- Sn3In (I4/mmm, tetragonal), Ge substitutional on In (Ge_In), 1/8 substitution: r2SCAN (remark: doubtful) N(E) within ~0.4 eV of EF 0.460 states/eV per atom
- Mg2Ag2In (P4/mbm), Ga substituting for In, 1 in 6: r2SCAN+D3(BJ)-ATM (remark: doubtful) N(E) within ~0.4 eV of EF 0.249 states/eV per atom
- AgFrF5(100) slab (C2/m, monoclinic), 8.9 Å thick: PET-MAD-S 1.6 (machine-learned potential) E_surf 0.15 J/m2
- Nb5Se4 (I4/m), Zn substituting for Nb (7-fold site), 1 in 15: r2SCAN+rVV10 N(E) within ~0.4 eV of EF 0.462 states/eV per atom
- Fe3RuTa2(10-10) slab (P6_3/mmc, hexagonal), 12.4 Å thick: LDA net magnetic moment μ 0.57 Bohr magnetons per atom
- SnSTe (I4_1md, tetragonal), neutral antisite Te on the Sn sublattice (Te_Sn), 24-atom simulation cell: r2SCAN average outward breathing displacement of the defect's nearest neighbours 0.118 Å, maximum change in position of a host atom 0.354 Å
- anatase-type tin dioxide, neutral Sn vacancy (V_Sn), 30-atom simulation cell: r2SCAN average outward breathing displacement of the defect's nearest neighbours 0.203 Å, maximum change in position of a host atom 0.536 Å
- Sc2Se (Pnma, orthorhombic): r2SCAN formation energy -1.16 eV per atom